DFT results

Crystal	System	Theory	Remark	Initial-state Si 2p core-level shift (CLS) in binding energy vs. pristine bulk, mean over 3 atoms 2.2 Å from the defect centre [eV]	Initial-state Si 2p core-level shift (CLS) in binding energy vs. pristine bulk, mean over 3 atoms 3.1 Å from the defect centre [eV]	Si 2p binding energy shift relative to defect-free bulk in the initial-state approximation (single atom 3.5 Å from the defect centre) [eV]	Si 2p binding energy shift relative to defect-free bulk in the initial-state approximation (single atom 3.6 Å from the defect centre) [eV]	Initial-state Si 2p core-level shift (CLS) in binding energy vs. pristine bulk, mean over 2 atoms 3.7 Å from the defect centre [eV]	Si 2p binding energy shift relative to defect-free bulk in the initial-state approximation (single atom 4.0 Å from the defect centre) [eV]
diamond cubic Si	nearest-neighbor Li(i)–Zn(Si) pair, q = -1	r2SCAN	such values missed their lab check; one k-point can split like atoms by about 0.3 eV; the frozen core may make Si's shifts 10 to 20% too large	-0.80	-0.17	-0.99	-0.08	-0.09	-0.36